{"compound": "In3AlAs4", "space_group": "P-43m", "system": "La on In's site, an ordered alloy", "method": "DD-RSH-CAM", "shortest La–As bond length, q = 0 [Å]": 2.84, "distance of the La atom from the lattice site, charge 0 [Å]": 0.08}
{"compound": "CuAu-ordered GaAlAs2", "space_group": "P-4m2", "system": "La on Al's site, an ordered alloy", "method": "DD-RSH-CAM", "remark": "this charge state isn't settled", "shortest La–As bond length, q = +2 [Å]": 2.81, "distance of the La atom from the lattice site, charge +2 [Å]": 0.95, "shortest La–As bond length, q = 0 [Å]": 2.78, "distance of the La atom from the lattice site, charge 0 [Å]": 0.97}